{"formula": "ordered ZrSnS₂.₅Se₁.₅", "sg": "P3m1", "xc": "HSE06+D3", "calculated energy gap [eV]": 1.3}